{"formula": "WF6 + HOSiH2OSiH2OH → W(OSiH2OSiH2OH)F5 + HF transition state (gas phase)", "case": "singlet path; second reactant: a molecular model of a pair of neighbouring silanols; surface modeled: silica", "xc": "ωB97X-D3(BJ)", "forming H–F bond length [Å]": 1.07, "MBO of the forming H–F bond": 0.60}
{"formula": "unimolecular decomposition of the free ZrCl2I cation to Cl + ZrClI⁺", "xc": "ωB97M-V//ωB97X-D3(BJ)", "remark": "not checked against measurements", "D(0 K) [eV]": 4.59}
{"formula": "gas-phase reaction SnEtCl3 → SnCl3 + Et", "xc": "PBE0-D3(BJ)", "bond dissociation enthalpy (BDE) at 298 K [kJ mol⁻¹]": 259.6, "entropy of reaction, ΔS_rxn (T = 298 K, P = 1 bar) [J/(mol K)]": 183}
{"formula": "amorphous indium gallium zinc oxide with an atomic ratio of In:Ga:Zn = 1:3:2", "case": "Ga atom (bonded to 4 O; 3.74 Å from the defect) at an O vacancy holding one H (charge +1; as H on metal; the missing O was bonded to 2 Ga and 1 Zn; nearest metals Ga at 2.0 Å, Ga at 2.0 Å, Zn at 2.9 Å, Ga at 3.2 Å and Ga at 3.3 Å)", "xc": "r2SCAN", "remark": "not checked against measurements; a learned potential made the glass; without the cell's charged background, about 0.2 eV higher per unit of positive charge; with the core hole its sign may differ", "initial-state ΔBE(Ga 1s) vs. the Ga mean in the defect-free film [eV]": 0.14, "initial-state Ga 1s core-level binding energy shift relative to the same atom in the defect-free structure [eV]": -0.02}
{"formula": "monoclinic (P21/c) HfO2", "case": "clamped to the polar phase's (001) plane at 0% biaxial strain, in its own lowest orientation", "xc": "PBEsol", "remark": "not checked against measurements", "pseudocubic lattice parameter, shortest axis [Å]": 5.018, "second-longest pseudocubic lattice parameter [Å]": 5.228, "largest of the three pseudocubic cell lengths [Å]": 5.260}
{"formula": "the reaction AlH2(N(CH3)2)* → AlH(N(CH3)2)* + H* on Al-terminated Al3Ta(110)", "xc": "optB88-vdW//rev-vdW-DF2", "remark": "the same calculation in rev-vdW-DF2 missed its lab check; the top lies below the separated reactants or products", "energy barrier for the surface reaction from the adsorbed initial state [eV]": 0.52, "transition-state energy referenced to the vapor-phase reactant [eV]": -1.92}
{"formula": "amorphous In-Ga-Zn oxide (In:Ga:Zn = 5:1:6)", "case": "Zn atom (neighbours O at 1.91, 1.91 and 2.05 Å; nearest metal Zn at 2.87 Å; 1.92 Å from the defect) with the most spin in its sphere at an O vacancy (charge +1; the missing O was bonded to 1 In and 2 Zn; nearest metals Zn at 1.9 Å, Zn at 1.9 Å, In at 2.3 Å, Zn at 2.8 Å and Zn at 3.1 Å)", "xc": "r2SCAN", "remark": "a learned potential made the glass; it may ionize in a larger cell; this form is never the stable one in HSE06", "local s spin magnetization inside the PAW sphere [electrons]": 0.034, "l = 1 projected spin population in the atom's PAW augmentation sphere [electrons]": 0.039, "d component of the site-projected spin magnetisation (PAW sphere) [electrons]": 0.012}
{"formula": "gas-phase dissociative ionization e⁻ + SiCl2(OMe) → SiCl(OMe)⁺ + Cl + 2 e⁻", "xc": "CCSD(T)//ωB97X-D3(BJ)", "remark": "not checked against measurements", "0 K thermochemical limit for the reaction [eV]": 11.79}
{"formula": "the aqueous oxidation of the Ga-N bond of GaCl2(H2O)-NH2 (a cluster model of GaN) by H2O2", "case": "3 further explicit waters, etchant at 1 mol/L, multistep oxidation", "xc": "r²SCAN-D4/SMD//B3LYP-D4", "remark": "this method missed its lab check; the metal has fewer neighbors than in many solids, so may react far more easily than its film; the metal may hold too few waters; ωB97M-V's barriers on metals are below measured ones", "Gibbs free energy barrier at 25 °C (largest rise from the reactants or any preceding minimum) [kJ mol⁻¹]": 117.4, "log₁₀(k_TST/s⁻¹) per bond (25 °C, [etchant] = 1 M)": -7.8}
{"formula": "(0001)-oriented β-Si3N4 surface exposing 6.0 Si-H sites/nm² and 6.0 NH sites/nm²", "case": "RuO4 adsorbed, 10 Pa gas pressure, 1.50 nm² cell", "xc": "transition-state theory on HSE06-D3(BJ)//r²SCAN+rVV10", "remark": "not checked against measurements; an electron probably moves on adsorption", "log10 θ_mol,eq (fractional, non-reactive) at 250 °C": -6.8}
{"formula": "benzene adsorbed on bare Ru(0001)", "case": "intact molecule, surface coverage 0.99 nm^-2", "xc": "rev-vdW-DF2", "remark": "the same calculation in r2SCAN+rVV10 missed its lab check", "Ead (negative values indicate attraction to the surface) [eV]": -2.45}
{"formula": "AlN, layered hexagonal, buckling suppressed by constraint, Sc dopant on 29.2% of cation sites", "case": "stress-free, Al34Sc14N48 SQS supercell, one configuration", "xc": "r²SCAN+rVV10", "remark": "not checked against measurements", "E − Ewz [meV per formula unit]": 96.8}
{"formula": "a-SiO2 (normal density, bond-switching model)", "case": "one Kr atom, single-cell bottleneck in a ring containing 7 silicon and 7 oxygen atoms, center-to-nearest-atom distance 2.22 Å in the pristine glass, closest approach 2.69 Å between Kr and O", "xc": "r²SCAN on r²SCAN+rVV10 geometries", "remark": "the same calculation in r2SCAN+rVV10 missed its lab check on average over such films; the glass is a bond-switching model", "permeation barrier (highest point on the lowest-barrier path through the glass, relative to the free gas) [eV]": 2.29, "activation energy for diffusion, from the most stable site to the top of the easiest path through the glass [eV]": 2.37}
{"formula": "the gas-phase ligand exchange Rh(CH2CHCH2)(CO)2 + AlH3 → RhH(CO)2 + AlH2(CH2CHCH2)", "xc": "ωB97M-V//ωB97X-D3(BJ)", "κ_Eckart (highest TS, 100 °C)": 1, "κ_Eckart (highest TS, 200 °C)": 1, "κ_Eckart (highest TS, 300 °C)": 1, "κ_Eckart (highest TS, 400 °C)": 1}
{"formula": "single gas-phase pair of neutral Mg and Hg atoms", "case": "lowest-energy state found, separate α and β spatial orbitals", "xc": "scalar-relativistic CCSD(T)", "remark": "unlike r2SCAN's", "excess of α over β electrons at an interatomic distance of 0.8 Å": 0.00, "excess of α over β electrons at an interatomic distance of 1.4 Å": 0.00, "excess of α over β electrons at an interatomic distance of 1.5 Å": 0.00}
{"formula": "amorphous indium gallium zinc oxide with an atomic ratio of In:Ga:Zn = 2:1:1", "case": "Ga atom (bonded to 4 O; 2.34 Å from the defect) at interstitial H (charge -1; as a hydroxyl; nearest metals Ga at 2.3 Å, Ga at 2.4 Å, Zn at 2.6 Å, Zn at 2.6 Å and Zn at 2.6 Å)", "xc": "HSE06 on r²SCAN geometries", "remark": "such values missed their lab check; a learned potential made the glass; it may ionize in a larger cell; metals trap two of the electrons, and in HSE06 such forms are almost never as stable as charge +1", "C_Q(⁷¹Ga) [MHz]": 21.5}
{"formula": "bare TiN(100)", "case": "bis(ethylcyclopentadienyl)ruthenium adsorbed on a full inhibitor layer of trimethoxy(phenyl)silane (bound by SiPh(OMe)3 → SiC8H11O2* + CH3O*; 1.1 per nm²), less one molecule per cell,, 1.78 nm² cell, gas at 10 Pa", "xc": "transition-state theory on optB88-vdW//r²SCAN+rVV10", "remark": "not checked against measurements; with estimated vibrations", "log10 θ_mol,eq (fractional, non-reactive) at 250 °C": -2.1}
{"formula": "O interstitial in amorphous In-Ga-Zn-O (In:Ga:Zn = 1:2:1)", "case": "at a site where it rests at charge 0 as a peroxide ion, with O bonded to Zn at 2.00 Å, Zn at 2.03 Å, Zn at 2.14 Å, and O bonded to Ga at 2.03 Å, Fermi level at the conduction band minimum, against ½O2", "xc": "HSE06", "remark": "a learned potential made the glass; not checked against measurements, and a related check on crystals missed; one site in one model", "formation energy in charge state 0 [eV]": 0.89, "formation energy in charge state -2 [eV]": -1.21}
{"formula": "breaking of the silicon-silicon bond in SiH2(OH)-Si(SiH3)3 (a molecular model of silicon) by the HF2⁻ ion in water", "case": "associative attack at 1 molar etchant, with 3 more water molecules included explicitly", "xc": "ωB97M-V/SMD//B3LYP-D4", "remark": "this method missed its lab check", "electronic energy of the pre-reaction complex with respect to the separated reactants [kJ mol⁻¹]": -39.0, "electronic energy of TS1 (Si–F bond formation and 2 H transfers) relative to the separated reactants [kJ mol⁻¹]": -20.0, "first-intermediate (adduct) electronic energy relative to the free reactants [kJ mol⁻¹]": -42.0, "electronic energy of the second transition state (Si–Si bond breaking) with respect to the isolated reactants [kJ mol⁻¹]": -38.5, "electronic energy of the second intermediate (bond cleaved, new group on the central atom) relative to the separated reactants [kJ mol⁻¹]": -52.5, "electronic energy of TS3 (H transfer) relative to the separated reactants [kJ mol⁻¹]": -18.9}
{"formula": "H_i defect in amorphous In-Ga oxide, cation ratio In:Ga = 1:2", "case": "mean across O sites with 3 Ga in the first coordination shell", "xc": "r2SCAN", "remark": "a learned potential made the glass; not checked against measurements", "energy relative to the mean O site, charge state +1 [eV]": 0.03}
{"formula": "the gas-phase dissociative ionization e⁻ + SiF3I → SiF3 + I⁺ + 2 e⁻", "xc": "r²SCAN-D4//ωB97X-D3(BJ)", "remark": "not checked against measurements", "0 K thermochemical limit for the reaction [eV]": 13.68}
{"formula": "aqueous cleavage of the Si-O bond of SiF3-OSO2OH (a cluster model of SiO2 in sulfuric acid) by H3PO4", "case": "associative attack at 1 molar etchant, with 3 more water molecules included explicitly", "xc": "PBE0-D3(BJ)/SMD//B3LYP-D4", "remark": "this method missed its lab check; the change with temperature is unreliable", "log₁₀(k_TST/s⁻¹) per bond (80 °C, [etchant] = 1 M)": 7.6, "log₁₀(k_TST/s⁻¹) per bond (160 °C, [etchant] = 1 M)": 8.8}
{"formula": "H diffusion along the Σ11 (113)[1-10] symmetric tilt grain boundary in fcc Al", "xc": "RPBE", "remark": "the same calculation in r2SCAN missed its lab check", "hydrogen interstitial migration energy in the [1-10] direction [eV]": 0.17, "hydrogen interstitial migration energy in the [33-2] direction [eV]": 0.25}
{"formula": "the reaction cyclo[CH(SiH)CHCHCHCH]* → (Cp)* + SiH* on Si-terminated Mo3Si(110)", "xc": "RPBE//rev-vdW-DF2", "remark": "not checked against measurements", "surface reaction energy ΔE, each adsorbate in its own cell [eV]": 0.15}
{"formula": "4H-silicon carbide", "case": "interstitial Fe (Fe_i), total magnetization (μB): 2 for q = 0, 1 for q = -1", "xc": "r2SCAN", "remark": "this method missed its lab check", "(0/-1) acceptor level above the valence band [eV]": 2.01, "(0/-1) acceptor level below the conduction band [eV]": 0.59}
{"formula": "SiI4* → SiI3* + I* on Ni/Si-terminated NiSi(111)", "xc": "harmonic transition-state theory on RPBE//rev-vdW-DF2", "remark": "the saddle is mainly another motion than the bond's breaking", "log10 of the backward rate constant in site⁻¹ s⁻¹ at 300 °C and unit coverages": -2.3, "log10 of the reactive uptake coefficient per gas-surface collision at T = 300 °C": -8.2}
{"formula": "single gas-phase pair of neutral S and Cs atoms", "case": "lowest of the calculated electronic states", "xc": "scalar-relativistic r²SCAN", "HOMO energy at 0.6 Å [eV]": -2.74, "HOMO energy at 0.7 Å [eV]": -4.07, "HOMO energy at 0.8 Å [eV]": -3.44, "HOMO energy at 0.9 Å [eV]": -3.42, "HOMO energy at 1 Å [eV]": -3.38, "HOMO energy at 1.1 Å [eV]": -2.26}
{"formula": "gas-phase dissociative electron attachment e⁻ + SiH2Me → SiH2⁻ + CH3", "xc": "B2GP-PLYP-D3(BJ)//ωB97X-D3(BJ)", "remark": "not checked against measurements", "0 K thermochemical limit for the reaction [eV]": 1.75}
{"formula": "ordered Ga0.125Al0.875N", "sg": "Cm", "case": "Fe at the Ga position (Fe_Ga), atomically ordered alloy", "xc": "r2SCAN", "Q_Bader(Fe), q = +2 [e]": 1.57, "Q_Bader(Fe), q = +1 [e]": 1.55, "Q_Bader(Fe), q = 0 [e]": 1.52, "Q_Bader(Fe), q = -1 [e]": 1.17}
{"formula": "amorphous Si4O5N2", "case": "reaction Si-O + H2O → Si-OH + H-O of one molecule with one Si-O bond, at one 1.62 Å bond picked as typical, with the attacked Si bonded to 3 O and 1 N, and the leaving O to 2 Si at an angle of 124° to the bond", "xc": "PBE0-D3(BJ) on r²SCAN+rVV10 geometries", "remark": "a learned potential made the glass; the attacked bond doesn't fully break", "theoretical supercell band gap at Γ in the product state [eV]": 6.68}
{"formula": "N on O's site in amorphous InGaZnO4 (cooled at 3 K/ps)", "case": "at an O site originally bonded to Zn at 1.99 Å, In at 2.03 Å, In at 2.05 Å, Fermi level at the conduction band minimum, against ½N2 and ½O2", "xc": "DD-PBE0", "remark": "a learned potential made the glass; not checked against measurements, and a related check on crystals missed; one site in one model", "formation energy in charge state +1 [eV]": 6.20, "formation energy in charge state -1 [eV]": 3.45}
{"formula": "Te-substituted InP (F-43m, 1.56% Te occupancy on the P site, 3.1×10²⁰ cm⁻³)", "case": "ordered doping with neutral centers, lattice parameters constrained to undoped r2SCAN+rVV10 values, excluding spin-orbit coupling", "xc": "r2SCAN", "remark": "the same calculation in HSE06 missed its lab check", "band-filling shift of the absorption edge for as many electrons in the rigid bands of the dopant-free host [eV]": 0.893, "rigid-band electron optical effective mass of the undoped host at equal carrier density [m_e]": 0.258, "ħω_p (unscreened, undoped host in the RBA, equal electron density) [eV]": 1.28}